Compound, Symmetry, Case, Functional, Remark, Result
gas-phase reaction TaCl2(NMe2)3 → TaCl2(NMe2)2 + NMe2, -, -, a collision-limit estimate on r2SCAN-D4//PBE0-D3(BJ), not checked against measurements, "log10(k∞,max/s⁻¹) at 200 °C -9.9; log10(k∞,max/s⁻¹) at 300 °C -4.8; log10(k∞,max/s⁻¹) at 400 °C -1.2"
amorphous 1:1:4 indium-gallium-zinc oxide, -, "Zn atom (bonded to 4 O; 1.74 Å from the defect) at an O vacancy (charge +2; the missing O was bonded to 1 In, 1 Ga and 2 Zn; nearest metals Zn at 1.7 Å, Zn at 2.1 Å, Ga at 2.3 Å, In at 2.7 Å and Zn at 3.1 Å)", LAK on r2SCAN geometries, such values missed their lab check; a learned potential made the glass, zinc-67 quadrupolar coupling C_Q 17.6 MHz
gallium nitride (GaN), P63mc, "Ga vacancy at the a-type threading edge dislocation, Burgers vector 1/3⟨11-20⟩, line along [0001], glide plane (1-100), core structure: 5/7 ring, one defect per 10.4 Å of line", r²SCAN, not checked against measurements, "+1/0 charge-state transition energy at the dislocation core, referenced to the bulk valence band edge 1.21 eV; 0/-1 charge-state transition energy at the dislocation core, referenced to the bulk valence band edge 1.83 eV; ε(+1/0) − E_VBM in the bulk 0.06 eV; ε(0/-1) − E_VBM in the bulk 1.00 eV; ε(-1/-2) − E_VBM in the bulk 1.33 eV; ε(-2/-3) − E_VBM in the bulk 1.77 eV"
unpassivated silicon (100) in the p(2×2) tilted-dimer structure, -, "C atom (in C4H10AlO; bonded to 3 H and C; one of 2 alike) of reacted AlMe2(OiPr) (split into C4H10AlO (on Si) and CH3 (on Si)), adsorbed at a surface density of 0.85 × 10¹⁴ per cm²", HSE06 ΔSCF on r2SCAN+rVV10 geometries, "its lab check passed, but had no case like this; other products may be lower", "EB(C 1s) (adsorbate-free surface E_vac = 0, calibrated to one experimental line) 290.41 eV"